- Sc,V-codoped polar orthorhombic ZrO$_2$ (Pca2₁) with 3.12% Sc and 3.12% V on the cation sites, no applied stress, random alloy modelled by one Zr$_{30}$ScVO$_{64}$ SQS, single-domain, axis convention: 1 the longest axis, 3 parallel to P on the fluorite-referenced branch: r2SCAN+rVV10 (remark: not checked against measurements) piezoelectric constant e33 -1.74 C/m², piezoelectric constant e31 -2.20 C/m², piezoelectric constant e32 -2.09 C/m², piezoelectric constant e15 -0.39 C/m², piezoelectric constant e24 0.72 C/m²
- 3R-stacked bilayer MoS$_2$ (AbA BcB), under a normal load of 4 GPa, stacking sequence read from the bottom, uppercase = anion: HSE06 on r2SCAN+rVV10 geometries (remark: not checked against measurements) splitting of the top two valence bands at K 112 meV, mean electrostatic potential at the upper layer's atoms minus the lower's -97.3 mV
- one F atom replacing one O atom in amorphous In-Ga oxide (In:Ga atomic ratio 3:1), former O site (4 × In, originally 2.15, 2.16, 2.17, 2.21 Å), E$_F$ at CB edge, vs. 1/2 F$_2$ and 1/2 O$_2$: HISS (remark: a learned potential made the glass; not checked against measurements; one site in one model; in a larger cell the conduction band may take its electrons) formation energy (charge -1) 0.75 eV
- V_O defect in the interface region of a-Al$_2$O$_3$ on a-InGaZn$_4$O$_7$, d = 2.6 Å into a-InGaZn$_4$O$_7$ from interface 2, 3 In nearest neighbors, E$_F$ − E$_V$(a-InGaZn$_4$O$_7$) = 0, O$_2$-molecule chemical potential: HSE06 (remark: one site in one model; not checked against measurements) formation energy (charge +1) 1.14 eV, formation energy (charge 0) 3.52 eV